First-principles data

DFT-HSE06 predicts that a neutral Ca-site vacancy in CaMg$_2$MnSe$_4$ (Fmmm, #69) (32-atom host supercell, chemical potentials taken from the elemental phases) (remark: doubtful: it includes the strain energy of another functional's geometry) has a defect formation energy of 5.62 eV.